Simulation summary

## a-InGaZnO4 (cooling rate 270 K/ps), Zn atom (bonded to 4 O; 3.72 Å from the defect) at an O vacancy holding one H (charge -1; as H on metal; the missing O was bonded to 2 In and 1 Ga; nearest metals Zn at 1.7 Å, In at 2.0 Å, In at 2.5 Å, Zn at 3.0 Å and Ga at 3.5 Å)
HSE06 on r2SCAN geometries results
remark: such values missed their lab check; a learned potential made the glass; it may ionize in a larger cell; metals trap two of the electrons, and in HSE06 such forms are almost never as stable as charge +1
C_Q(⁶⁷Zn): -20.0 MHz